Simulation summary

compound, symmetry, system, method, remark, result
Sc6Sn2O, P-3m1, -, hybrid DFT (HSE06), "doubtful: the average over energy may be far from the value at the Fermi level itself, and can even change the other way", density of states within about 0.2 eV of the Fermi level 0.765 states/eV per atom
LaZrN2, "R-3m, no. 166", (0001)-plane biaxial strain: +1.5%, rev-vdW-DF2, -, "density of states within about 0.2 eV of the Fermi level 0.272 states/eV per atom; mean Fermi velocity 7.304 10⁵ m/s; energy relative to the unstrained cell 6.023 meV/atom; mean in-plane stress, positive in tension 4.482 GPa"
Ta4Ni, "I4/m, no. 87", -, DFT (PBEsol), -, density of states within about 0.2 eV of the Fermi level 1.067 states/eV per atom; shear modulus (Hill average) 50.31 GPa; Young's modulus (Hill average) 139.7 GPa; elastic constant C11 274.8 GPa; elastic constant C12 175.4 GPa; elastic constant C13 177.5 GPa
VHg, P21/m, -, vdW-DF-cx, -, density of states within about 0.2 eV of the Fermi level 1.035 states/eV per atom; mean Fermi velocity 2.729 10⁵ m/s
Ga2NAs, "R3m, no. 160", (0001)-plane biaxial strain: +0.8%, PBEsol+SOC, -, density of states within about 0.2 eV of the Fermi level 0.116 states/eV per atom
Y2Mn3OsSi4, "P-4m2, no. 115", -, DFT (LDA), -, density of states within about 0.2 eV of the Fermi level 0.490 states/eV per atom; spin polarisation near the Fermi level -13.30 %; largest spin moment on one atom 2.219 μB
Ti8W, "I4/mmm, no. 139", constrained to the V8W lattice, hybrid DFT (HSE06), -, density of states within about 0.2 eV of the Fermi level 1.115 states/eV per atom
cubic BaFeO3, "Pm-3m, no. 221", uniaxial strain ε = -1.2% along [111], DFT (LDA), -, density of states within about 0.2 eV of the Fermi level 0.251 states/eV per atom; spin polarisation near the Fermi level -25.77 %; largest spin moment on one atom 2.739 μB
CrAl3, "I4/mmm, no. 139", uniaxial strain ε = -2% along [001], hybrid DFT (HSE06), not the ground state, density of states within about 0.2 eV of the Fermi level 0.238 states/eV per atom; spin polarisation near the Fermi level -31.73 %; largest spin moment on one atom 3.124 μB
CaCoNiSi2, "I-4m2, no. 119", constrained to the CaCoNiGe2 lattice, hybrid DFT (HSE06), -, density of states within about 0.2 eV of the Fermi level 0.340 states/eV per atom; spin polarisation near the Fermi level 16.35 %; largest spin moment on one atom 1.492 μB
barium vanadium trisulfide (BaVS3), "Pm-3m, no. 221", at 4 gigapascals, DFT (r2SCAN), -, density of states within about 0.2 eV of the Fermi level 0.600 states/eV per atom; spin polarisation near the Fermi level 77.64 %
Ca5Pb4Al, P4/mmm, at 1 GPa, hybrid DFT (HSE06), -, density of states within about 0.2 eV of the Fermi level 0.318 states/eV per atom
AgCu, "R-3m, no. 166", -, DFT (r2SCAN), -, density of states within about 0.2 eV of the Fermi level 0.272 states/eV per atom; mean Fermi velocity 12.84 10⁵ m/s
CaScSb2, I4/mmm, "+3.6% biaxial strain in the (001) plane, other dimensions held", r²SCAN+rVV10, -, "density of states within about 0.2 eV of the Fermi level 0.669 states/eV per atom; energy relative to the unstrained cell 21.20 meV/atom; mean in-plane stress, positive in tension 3.074 GPa"
Y3Pt2Ni3, P-62m, on the lattice of Y3Pt2Au3, DFT (r2SCAN), -, density of states within about 0.2 eV of the Fermi level 0.772 states/eV per atom
Au3Al5, Pmmm, -, DFT (LDA), -, density of states within about 0.2 eV of the Fermi level 0.332 states/eV per atom